Computed values

When Ba₃Ti₂O₇ (I4/mmm, No. 139) is calculated with r²SCAN, the distance to the next valence band is 0.00 eV.
We ran r²SCAN+rVV10 on K3PmBi2Se6 (C2/m) and found that its distance to the next valence band is 0.14 eV.
We ran r²SCAN+rVV10 on SrCuSbTe₃ (P2₁/m, No. 11) and found that its distance to the next valence band is 0.30 eV.
When CuGaSiSe₄ (I4̄, No. 82) is calculated with r²SCAN, the distance to the next valence band is 0.00 eV.
We ran r²SCAN on Zr₂Ru₃Bi₂ (R3m, No. 160) and found that its distance to the next valence band is 0.00 eV.
When Ca₂Ti₂O₅Se₂ (C2/m, No. 12) is calculated with r²SCAN, the distance to the next valence band is 0.18 eV.
When Rb₂CaH₂Cl₂ (I4/mmm, No. 139) is calculated with r²SCAN+rVV10, the distance to the next valence band is 0.00 eV.
We ran r²SCAN on Sm4Ge3S12 (R3c) and found that its distance to the next valence band is 0.00 eV.
When Ag₂AlF₅ (Cmcm, No. 63) is calculated with r²SCAN, the distance to the next valence band is 0.00 eV.
We ran r²SCAN+rVV10 on SrLuCuTe₃ (Cmcm, No. 63) and found that its distance to the next valence band is 0.01 eV.
We ran r²SCAN+rVV10 on RbCu2BrCl2 (P21/m) and found that its distance to the next valence band is 0.00 eV.
We ran r²SCAN+rVV10 on Li₂Mg(SeO₃)₂ (P3̄, No. 147) and found that its distance to the next valence band is 0.76 eV.
We ran r²SCAN+rVV10 on KHgAuS₂ (P2/c, No. 13) and found that its distance to the next valence band is 0.64 eV.
We ran r²SCAN+rVV10 on K₆InTe₄Cl (P6₃mc, No. 186) and found that its distance to the next valence band is 0.12 eV.
When NH₄Zn(HPO₄)(H₂PO₄) (P2₁/c, No. 14) is calculated with r²SCAN+rVV10, the distance to the next valence band is 0.00 eV.
When LuSc₃(BO₃)₄ (P1̄, No. 2) is calculated with r²SCAN, the distance to the next valence band is 0.00 eV.
When C14H13N3O2 (P-1) is calculated with r²SCAN+rVV10, the distance to the next valence band is 0.00 eV.
We ran r²SCAN on Nb2Si2O8(SO4) (Cc) and found that its distance to the next valence band is 0.15 eV.
When AgInS₂ (R3m, No. 160) is calculated with r²SCAN, the distance to the next valence band is 0.00 eV.
We ran r²SCAN+rVV10 on LiSrAlSb₂ (P3m1, No. 156) and found that its distance to the next valence band is 0.00 eV.
We ran r²SCAN+rVV10 on In₃SCl₇ (P3m1, No. 156) and found that its distance to the next valence band is 0.12 eV.
When SrBeAsH (P3m1) is calculated with r²SCAN, the distance to the next valence band is 0.23 eV.
We ran r²SCAN+rVV10 on PbBrCl (R3̄m, No. 166) and found that its distance to the next valence band is 0.26 eV.
When AgMg₂InSe₄ (Cm, No. 8) is calculated with r²SCAN+rVV10, the distance to the next valence band is 0.31 eV.
We ran r²SCAN on Y2CS (R-3m) and found that its distance to the next valence band is 0.00 eV.
We ran r²SCAN on Mg(OH)F (P212121) and found that its distance to the next valence band is 0.00 eV.
We ran r²SCAN+rVV10 on BaCuPS₄ (I4̄, No. 82) and found that its distance to the next valence band is 0.41 eV.
When C₁₀H₈N₄O₃S (P2₁, No. 4) is calculated with r²SCAN+rVV10, the distance to the next valence band is 0.00 eV.
When LaAuSe2 (Pbcm) is calculated with r²SCAN+rVV10, the distance to the next valence band is 0.10 eV.
When Sr₄HfO₆ (R3̄c, No. 167) is calculated with r²SCAN, the distance to the next valence band is 0.00 eV.
We ran r²SCAN+rVV10 on Cs₂LaGaCl₆ (Fm3̄m, No. 225) and found that its distance to the next valence band is 2.23 eV.
We ran r²SCAN+rVV10 on KYCl₄ (P2/c, No. 13) and found that its distance to the next valence band is 0.02 eV.